Computed values

crystal, space group, system, functional, remark, result
"rupture of the Si–O linkage in an anionic cluster model of borosilicate glass, Si(OH)3-OB(OH)3⁻, by HF with water as solvent", -, "microsolvated by 3 extra waters, 1 mol/L etchant, associative route", PBE0-D3(BJ)/SMD//B3LYP-D4, this method missed its lab check; the change with temperature is unreliable, log10(k_Eyring/s⁻¹) per bond at 80 °C with 1 mol/L etchant 2.5
wurtzite AlN, P63mc, "Ni on Al's site, net spin 2 μB at charge -1 and 1 μB at charge -2", r²SCAN, such values missed their lab check, emission linewidth at 0 K for hole capture by the -2 charge state 0.51 eV
polar orthorhombic (Pca21) Hf0.5Zr0.5O2 with Sc on 6.25% of the cation sites and compensating vacancies on 1.56% of the O sites, -, "coherent with the (001) plane of the polar phase at -2% biaxial strain, in its own most stable orientation, one SQS supercell (Hf15Zr15Sc2O63)", PBEsol, not checked against measurements, calculated energy gap (counting any defect levels) 3.52 eV
Y3Ir, "Pnma, no. 62", "DFT-r2SCAN optimised structure, c0 < a0 < b0", PBEsol, -, "a-axis ρ₀λ figure of merit in the constant-mean-free-path approximation 33.8 ×10⁻¹⁶ Ω m²; resistivity–mean free path product for transport along b, constant-λ approximation 31.7 ×10⁻¹⁶ Ω m²; ρλ along the c axis at constant λ 33.2 ×10⁻¹⁶ Ω m²; ρ·λ (constant-MFP model, with ρ taken as 3/Tr σ) 32.9 ×10⁻¹⁶ Ω m²"
gas-phase reaction Si(nPr)4 → SiH(nPr)3 + propene, -, -, r²SCAN-D4//PBE0-D3(BJ), not checked against measurements, reaction enthalpy at 298 K 119.4 kJ/mol
InGaZnO4, "P2/m, no. 10", "pair made of a substitutional N impurity at the O site and a substitutional Si impurity at the Ga site, Ga and Zn ordered in rows, charge +1, spin 1/2, on the O site with 2 Ga and 2 Zn at a mean 2.03 Å, about C1 symmetry, nucleus: O with 1 Ga at 1.85 Å and 2 Zn at 1.95 to 1.96 Å, 2.67 Å from the atom with the most spin", DD-PBE0 on HSE06 geometries, -, Fermi contact hyperfine coupling a_iso of ¹⁷O -30.6 MHz; anisotropic part b of the ¹⁷O hyperfine interaction (A∥ = a_iso + 2b) -10.8 MHz; e²qQ/h for ¹⁷O 3.41 MHz; net spin within the atom's Voronoi cell 0.061 electrons
gas-phase ligand exchange SiH3N(CH3)2 + Al(CH3)3 → SiH3CH3 + Al(N(CH3)2)(CH3)2, -, -, ωB97M-V//ωB97X-D3(BJ), -, Eckart tunneling correction factor for the highest transition state at 100 °C 1.1; Eckart tunneling correction factor for the highest transition state at 200 °C 1; Eckart tunneling correction factor for the highest transition state at 300 °C 1; Eckart tunneling correction factor for the highest transition state at 400 °C 1
interstitial H in amorphous In-Ga-Zn oxide (In:Ga:Zn = 2:2:1), -, mean over O sites bonded to 1 In + 1 Ga + 1 Zn, r²SCAN, a learned potential made the glass; not checked against measurements, "energy relative to the mean O site, charge state +1 -0.19 eV"
amorphous HfO2 with 6.7 OH per 100 Å² of surface, -, "reaction O-H* + Ru(EtCp)2 → O-Ru(EtCp)* + EtCpH (Ru(EtCp)2 = bis(ethylcyclopentadienyl)ruthenium) at a full inhibitor layer of aniline (bound by aniline + OH* → C6H6N* + H2O; 4.2 per nm²), less one molecule per cell,, 1.19 nm² supercell", r²SCAN+rVV10, not checked against measurements; one patch of a glass that a learned potential made, "final-state energy with products adsorbed, relative to reactants at infinite separation 0.72 eV; E(separated products) − E(separated reactants) 1.60 eV"
gaseous Si(NH3), -, name: amminesilicon, ωB97X-D3(BJ), -, d(Si–N) 2.097 Å
reaction Ru(acac)2(CO)2* → Ru(acac)2(CO)* + CO* on Ru(0001) precovered with 5.7 NH per nm², -, "1.59 nm² cell, acac: acetylacetonate", RPBE//rev-vdW-DF2, any barrier to entering the layer is left out, energy of the activated complex relative to the reactant in the gas phase 1.48 eV
a-SiO2 functionalized with OH at 4.1 groups/nm², -, "C atom (in C8H20HfO4; bonded to 3 H and C; C-C 1.51 Å) of reacted Hf(OEt)4 (split into C6H15HfO3 (on O) and C2H5O (on Si)), 0.34 nm⁻² coverage", r²SCAN on r²SCAN+rVV10 geometries, "one small patch, and a learned potential made the glass; the surface is metastable, as it has a lower form; other products may be lower", "atoms-in-molecules (AIM) charge on C in the ground state -0.04 e; Bader charge on C in the core-hole state, including the charge of the hole -1.11 e; screening electrons gained by the adsorbate with the core hole (Bader count, which overstates charge transfer) 0.08"
removal of one neutral OH fragment from the free Ti(OH)4⁻ ion to leave Ti(OH)3⁻, -, -, ωB97M-V//ωB97X-D3(BJ), not checked against measurements, fragmentation energy at 0 K 4.67 eV
amorphous Al2O3 with 7.2 F/nm², -, "reaction Al(HCOO)2* + F* → Al vacancy + AlF(HCOO)2(g) at a top Al atom (originally bonded to 2 O and 2 F), 1.11 nm² surface cell", ωB97M-V//r²SCAN+rVV10, "not checked against measurements; a state may be metastable; one patch of a glass that a learned potential made; the surface is metastable, as it has a lower form", desorption energy of the volatile etch product 3.22 eV
gaseous Bi(vinyl), -, name: vinylbismuth, binary-encounter-Bethe (BEB) theory on Hartree-Fock orbitals with an ωB97M-V threshold, not checked against measurements, "electron-impact ionization rate constant (Maxwellian EEDF, Te = 2 eV) 1e-15 m³/s; electron-impact ionization rate constant (Maxwellian EEDF, Te = 3 eV) 5.5e-15 m³/s; electron-impact ionization rate constant (Maxwellian EEDF, Te = 5 eV) 2.5e-14 m³/s; electron-impact ionization rate constant (Maxwellian EEDF, Te = 10 eV) 9.6e-14 m³/s"
"atomic N adsorbed on Mo(110), with half a layer of O in threefold hollows (2×1)", -, adsorbate density 0.89 nm^-2, r²SCAN+rVV10, -, "net charge of the adsorbed species by Bader partitioning -1.34 e; adsorption-induced work function change 0.08 eV; adsorbate magnetic moment, Hirshfeld spin analysis, magnitude 0.00 Bohr magnetons"
"dissociative electron ionisation of an isolated GaH2Br molecule into GaH2⁺, atomic bromine and 2 outgoing electrons", -, -, r²SCAN-D4//ωB97X-D3(BJ), not checked against measurements, thermochemical threshold at 0 K 11.14 eV
gas-phase dissociative ionization e⁻ + NbMe4 → NbMe3 + CH3⁺ + 2 e⁻, -, -, CCSD(T)//ωB97X-D3(BJ), not checked against measurements, thermochemical threshold at 0 K 12.69 eV
H-passivated Si(001)-(2×1) with −1.5% biaxial in-plane strain, -, "reaction SiH4(g) + H* → SiH3* + H2(g) (exchange with a surface group; the molecule's Si atom gives one of its own H atoms to the leaving group, and takes the surface's) at a surface Si atom, 2.29 nm² surface cell", r²SCAN+rVV10, -, interatomic distance of the newly created Si-Si bond in the reaction product 2.34 Å; bond distance of the new Si-H bond in the product state 1.49 Å
regular Si-N bond near the interface of nitrided SiO2 on 4H-SiC(11-20), -, "0.8 Å into the 4H-SiC from interface 1, total charge 0, reaction: Si-N + H2 → Si-H + H-N", r²SCAN, one path at one site in one model; not checked against measurements, "initial-state energy, EIS, with the lone neutral site and H2 in the gas phase as the energy zero 0.21 eV; TS energy referenced to the separated reactants, neutral site and gas-phase H2 2.28 eV; formation energy of the final state from the neutral site and gas-phase H2 1.36 eV"
interstitial Sr atom in organosilicate glass (SiCOH) with CH3:Si = 1:1, -, "charge q = +2, average of all cells", r²SCAN, the glass is a bond-switching model, Bader charge of strontium (Sr) at the beginning of the diffusion hop 1.70 e; M_tot at the migration IS 0 Bohr magnetons; nearest-neighbour distance of Sr in the initial state of migration 2.52 Å; E_strain of the glass (initial state of migration) 1.51 eV
a single Cu adatom on Pd(110), -, -, PBEsol, -, "d_min(adatom–Pd) at the lowest-energy adsorption site 2.45 Å; height h at the preferred adsorption site, above the top atom of the clean surface 1.05 Å; QTAIM (Bader) charge at the minimum-energy site 0.20 e; size of the adatom's Hirshfeld spin moment at its lowest-energy binding site 0.00 Bohr magnetons"
the reaction CHCN* → CH* + CN* on Cu(111), -, -, harmonic transition-state theory on r²SCAN+rVV10//rev-vdW-DF2, the same calculation in rev-vdW-DF2 missed its lab check on barriers, "log₁₀ of the forward rate constant kf (s⁻¹) at 200 °C -3.3; log₁₀ of the forward rate constant kf (s⁻¹) at 300 °C -0.3; log₁₀ of the forward rate constant kf (s⁻¹) at 400 °C 1.8; log10 kb (s⁻¹ per site, unit coverages) at 300 °C 4.9"
HCN(a) → CH(a) + N(a) on the Si-terminated (112) face of the tetragonal polymorph of MoSi2, -, -, rev-vdW-DF2, not checked against measurements; the surface itself rearranges, ΔEr (each adsorbed species calculated separately) -0.86 eV
dissociation of adsorbed CoCl into adsorbed Co and Cl on Si-terminated CoSi2(111), -, -, r²SCAN+rVV10//rev-vdW-DF2, this method puts whole depositions too far uphill, ΔEr (each adsorbed species calculated separately) -0.33 eV
bare (-111) surface of monoclinic ZrO2, -, "Si atom (bonded to N and 3 C; one of 2 alike) of intact adsorbed SiMe3(NHSiMe3), 0.75 nm⁻² coverage", r²SCAN ΔSCF on r²SCAN+rVV10 geometries, "its lab check passed, but had no case like this; at best metastable, as a reacted form is lower", "Si 2p3/2 BE (vs. E_vac of the adsorbate-free surface, one-point calibration to experiment) 106.02 eV"
the reaction CHNH2* → CNH2* + H* on Si-terminated tetragonal WSi2(112), -, -, r²SCAN+rVV10//rev-vdW-DF2, the same calculation in rev-vdW-DF2 missed its lab check; the surface itself rearranges, forward activation barrier from the adsorbed reactant 1.06 eV
amorphous In-Zn mixed oxide with a molar In-to-Zn ratio of 2:1, -, "O atom (bonded to 4 In; 3.04 Å from the defect) (the higher in coupling of 2 such) at an O vacancy holding two H (charge +2; as one H on metal and a hydroxyl; the missing O was bonded to 4 In; nearest metals In at 2.1 Å, In at 2.2 Å, In at 2.7 Å, In at 3.1 Å and In at 3.5 Å)", LAK on r²SCAN geometries, such values missed their lab check; a learned potential made the glass, ¹⁷O C_Q -2.18 MHz
Ga2O3 in the amorphous phase, -, "O atom (bonded to 3 Ga; 2.70 Å from the defect) at an O vacancy holding one H (charge +1; as H on metal; the missing O was bonded to 3 Ga; nearest metals Ga at 1.7 Å, Ga at 1.9 Å, Ga at 2.1 Å, Ga at 3.3 Å and Ga at 3.4 Å)", r²SCAN, such values missed their lab check; a learned potential made the glass, ¹⁷O C_Q 6.57 MHz; asymmetry parameter η of the electric field gradient tensor 0.08
clean Si(001)-2x1, -, "reaction SiH2Cl2(g) → SiHCl2* + H* (dissociative adsorption; SiHCl2 goes to the Ge atom and H to the Si atom) at neighbouring atoms of two dimers in one row (bare Si and bare Ge), 2.36 nm² surface cell", r²SCAN+rVV10, this method missed its lab check on barriers; the path was followed in a higher electronic state, "activation energy from the adsorbed state 0.37 eV; ETS relative to separated reactants -0.08 eV; Ea,rev 1.90 eV; ΔE‡_overall, largest rise from any state to a subsequent one 0.37 eV"
gaseous BMeEt, -, name: ethyl(methyl)boron, ωB97X-D3(BJ), -, boron–carbon distance (centre to ligand) 1.556 Å; C–B–C angle 128 °
amorphous SiO2 between W(110) electrodes with 1.8 more O per nm², -, W atom (bonded to 2 O at 2.04 to 2.25 Å and 7 W at 2.60 to 3.19 Å; in the electrode's outer plane) in a stack, r²SCAN, "one small model of the interface; the stack has a lower, rebuilt form", tungsten net charge from Bader partitioning of the ground-state density 0.49 e